First-principles data

Crystal  Space group  Case  Method  Theoretical bandgap [eV]  measured
Cd$_{5}$S$_{4}$Se  Imm2  -  mBJ  2.32  -
Au-Ga-Al compound AuGaAl  P4mm  (1 1 0) facet, 8.6 Å thick film  DFT-PBEsol  0.00  -
calcium strontium fluoride CaSrF$_{4}$  R$\bar{3}$m  -  HSE06@PBE  9.12  -
HfMoN2  P-6m2  -  AM05  0.00  -
aluminum tantalum oxide AlTaO$_{4}$  C2/m  (0 0 1) facet, 6.2 Å thick film  DFT-PBEsol  4.30  -
rock salt ScN  Fm$\bar{3}$m  -  r2SCANh  0.93  band gap 0.9 eV
Ge$_{3}$C  P$\bar{6}$m2  (11$\bar{2}$0) facet, 5.4 Å thick film  DFT (LDA)  0.00  -
zinc-blende ZnSe  F-43m  (110) surface, 16.2 Å film  hybrid DFT (HSE06)  2.61  bulk ZnSe (F-43m): band gap 2.6 eV (300 K)
indium gallium scandium oxide InGa$_{2}$ScO$_{6}$  Cm  -  hybrid DFT (HSE06)  4.29  -
tin silicide SnSi$_{3}$  P3m1  (11$\bar{2}$0) facet, 6.1-Å-thick slab passivated with hydrogen  DFT-PBE  1.99  -
Na$_{2}$NiAlF$_{7}$ weberite  -  -  hybrid DFT (HSE06)  6.33  -
2H-Ge  -  (11$\bar{2}$0) facet, 6.0-Å-thick slab passivated with hydrogen  DFT-PBEsol  1.90  -